cubic BN (F-43m) containing 1.3×10²¹ cm⁻³ substitutional Ge on N sites (1.56% site fraction), periodic array of neutral dopants, at the undoped r2SCAN lattice, a competing form, site symmetry -43m
functional: DFT (r2SCAN)
remark: not checked against measurements
total energy relative to the favored structure with 3m site symmetry: 0.14 eV
average first-shell distance around germanium: 1.831 Å
displacement Δr of Ge relative to the host lattice site: 0.00 Å
magnetic moment per impurity atom: 1 μB